Formula	Space group	Functional	Lowest optical phonon at the zone centre (negative if imaginary) [cm⁻¹]
Hf2Zr3N4	P-3m1	SevenNet-l3i5 (machine-learned potential)	59.86
trigonal Nb₂Ta₆Zr	P-3m1	PET-OMat-S (machine-learned potential)	54.97